Calculated properties

Formula & Symmetry & Case & Method & WF [eV] \\
\hline
PtCo₂Fe & - & (100) film, about 7 Å thick, with manganese in place of the outermost iron & HISS & 4.2 \\
rhombohedral AuCo₂Sc₄(0001) surface & R-3m & 7.1 Å slab & WC & 2.0 \\